DFT results

AuSbAs in P213 (at 2 GPa) was studied in HSE06, where its average volume per atom equals 22 A^3/atom.